DFT results

Compound; Space group; System; observed; Functional; Calculated band gap [eV]
C6H18AlCl3N2; Pnma; +2% strain along [100], no Poisson relaxation; -; PBEsol+D3(BJ); 5.80
BaSrTi2O6; P4/mmm; -; Ba0.5Sr0.5TiO3 (alloy, Pm-3m): optical gap = 3.2 eV (film, spin-coated at 8000 rpm on Si, annealed at 850 C, Tauc plot from reflectance); HSE; 3.24
Mo5Co3Ni2; Cm; pressurized to 10 GPa; -; HSE12s; 0.00
Sc2LiGa2; P4/mbm; -; -; GGA-PBEsol; 0.00
Ge6Si5C3; Cm; at 2 GPa; -; r²SCAN; 0.00
V15Fe; Cmmm; pressurized to 16 GPa; -; r²SCAN; 0.00
CSe2; P42/mnm; pressurized to 0.5 GPa; -; HSE06+D3; 2.97
LaAuSb; P63/mmc; -; -; mBEEF; 0.00
In2Ga4Te3S3; Cm; strained +4.5% in shear between [010] and [001]; -; N12; 1.19
NiCu5; Cmmm; pressurized to 2.5 GPa; -; HISS; 0.00
Mg2Ni2Si3; C2/m; at 4 GPa; -; r²SCAN; 0.00
Nb2MoO8; Cmm2; at the lattice parameters of V2MoO8; -; PBEsol0; 3.49